DFT results

[SevenNet-0+D3(BJ) (machine-learned potential)] chalcopyrite MgSnP₂(110) surface, 4.2 Å film: E_surf = 0.72 J/m²
[PBE+D3] Ga₄AlP₅(100) surface in Imm2, no. 44, 7.8 Å film: E_surf = 0.97 J/m²
[DFT (PBEsol)] HfTi2N3 in Immm, (001) surface, 9.2 Å film: E_surf = 2.91 J/m²
[DFT (PBE)] IrCuAl₄(100) surface in I422, no. 97, 6.1 Å film: density of states N(E) averaged over approximately E_F ± 0.2 eV = 0.400 states/eV per atom
[DFT (PBE)] tin(IV) oxide(100) surface in I4̄, no. 82, 10.0 Å film: E_vac − E_CBM = 6.08 eV [measured: SnO2 (P42/mnm): electron affinity 5 eV]
[PET-OMat-S (machine-learned potential)] ZnIn2Se4 in I-4, Hg substituting for In (site 1 of 2), 1 in 10: substitution energy = 1.54 eV
[DFT (PBEsol)] strontium chromate(VI) in P2₁/c, no. 14, substitutional Ba impurity at the Sr site (Ba_Sr), 1 in 4: a-axis length = 6.783 Å, lattice parameter b = 7.449 Å, c = 8.633 Å, average distance from the impurity site to the 9 nearest atoms = 2.756 Å, relative change in volume per atom = 3.591 %
[DFT (PBEsol)] NbSi₃C₄ in P3m1, no. 156, neutral C vacancy defect (v_C) (site 2 of 4), 32-atom cell: density of states N(E) averaged over approximately E_F ± 0.4 eV = 0.298 states/eV per atom
[r2SCAN meta-GGA] AgO₄I(110) surface in I4̄2m, no. 121, 14.7 Å film: E_vac − E_CBM = 6.43 eV
[PBE+D3(BJ)] FePSe3 in R-3, sheet, 1 layer (remark: doubtful): formation energy = -0.08 eV atom⁻¹
[r2SCAN meta-GGA] Pd₆GeSi₂ in P31m, no. 157, neutral Si vacancy defect (v_Si), 27-atom cell, from the pure elements: E_form = 1.61 eV
[rSCAN] In₅GaP₆ in P3m1, no. 156, neutral Ga antisite on the In site (Ga_In) (site 3 of 5), 36-atom cell, from the pure elements (remark: doubtful: it includes the strain energy of another functional's geometry): E_form = -0.09 eV
[DFT (PBEsol)] HfTi₃Si₈ in C222, no. 21: density of states N(E) averaged over approximately E_F ± 0.4 eV = 0.359 states/eV per atom
[r2SCAN meta-GGA] RhIrO4 in Cmmm: density of states N(E) averaged over approximately E_F ± 0.4 eV = 0.499 states/eV per atom
[PBE+D3(BJ)] Zr₂Se₃S in Cm, no. 8: formation energy = -1.44 eV atom⁻¹
[PW91] YSeH(112̄0) surface in P6̄m2, no. 187, 9.5 Å film: calculated band gap E_g = 1.76 eV
[r2SCAN meta-GGA] PdNi₄(001) surface in C2/m, no. 12, 10.6 Å film: E_surf = 2.56 J/m²
[DFT (PBEsol)] PdSe2 in Pa-3, (010) surface, 9.4 Å film: E_surf = 0.35 J/m²
[r2SCAN meta-GGA] HfZr₂CN₂ in P3m1, no. 156, substitutional H impurity at the N site (H_N) (next to 3 Hf and 3 Zr), 1 in 8: density of states N(E) averaged over approximately E_F ± 0.4 eV = 0.279 states/eV per atom
[MACE-MPA-0 (machine-learned potential)] W₃Re in Immm, no. 71: formation energy = 0.05 eV atom⁻¹
[DFT-LDA] SnSiO₄(100) surface in P4̄2₁m, no. 113, 6.8 Å film: ionization potential (IP) = 7.87 eV
[optB88-vdW] ScGaAlN₃ in Imm2, no. 44: calculated minimum direct band gap = 2.074 eV
[r2SCAN meta-GGA] Pb₄MoWO₁₀ in Cm, no. 8: hole conductivity effective mass (directional harmonic mean) = 1.952 m_0, Pb₂MoO₅–Pb₂WO₅ mixing energy (C2/m endmembers as reference) = 0.079 meV atom⁻¹
[DFT (PBE)] Sr2MgWO6 in I4/m, (100) surface, 5.6 Å film: E_vac − E_CBM = 2.13 eV
[DFT-LDA] Ta₃Ti₂C₅ in C2/m, no. 12, neutral C vacancy defect (v_C) (site 3 of 3), 30-atom cell: density of states N(E) averaged over approximately E_F ± 0.4 eV = 0.301 states/eV per atom
[PET-OMat-S (machine-learned potential)] TaNb₃P₄ in C2, no. 5: bulk modulus B_0 = 189 GPa
[DFT (PBEsol)] GeSi₄ in R3m, no. 160, neutral Si vacancy defect (v_Si) (site 4 of 8), 40-atom cell, Ge-rich (remark: doubtful): E_form = 3.11 eV
[DFT (PBEsol)] SiSn(100) surface in Ama2, no. 40, 6.3 Å film, hydrogen-capped (remark: doubtful: the reference from which the result counts may be unsound): surface energy γ relative to the bulk crystal and gas-phase H₂ = 0.181 J/m²
[DFT (PBE)] WGeSi in I4mm, no. 107, neutral Si antisite on the Ge site (Si_Ge), 27-atom cell: average outward displacement of the defect's nearest neighbors = -0.028 Å, displacement d_max of the most displaced host atom = 0.037 Å
[DFT (PBE)] NbMo(100) surface in Cmmm, no. 65, 12.9 Å film: calculated band gap E_g = 0.00 eV
[r2SCAN meta-GGA] SrBiTe2F, neutral Bi-on-Sr antisite in a sheet, 20-atom cell, from the pure elements (remark: doubtful: it includes the strain energy of another functional's geometry): E_form = 5.59 eV
[DFT (PBE)] D022 tantalum trialuminide(100) surface, 7.7 Å film: E_vac − E_F = 4.35 eV [measured: TaAl3 (phase not stated): work function 3 eV (1500 K, approximate)]